{"formula": "amorphous InGaZnO4", "case": "O atom (bonded to 1 In, 1 Ga and 1 Zn; 3.01 Å from the defect) at an O vacancy holding two H (charge 0; as two H on metals; the missing O was bonded to 1 In, 1 Ga and 1 Zn; nearest metals Ga at 1.9 Å, Zn at 2.3 Å, In at 2.5 Å, Ga at 2.8 Å and Ga at 3.1 Å)", "xc": "r2SCAN meta-GGA", "remark": "not checked against measurements; a learned potential made the glass; includes a lasting rearrangement of the glass; with the core hole its sign may differ", "O 1s XPS binding energy shift (initial-state approximation) referenced to the mean of all O sites in the defect-free film [eV]": -0.31, "initial-state contribution to the O 1s binding energy shift, referenced to the same atom with no defect present [eV]": -0.03}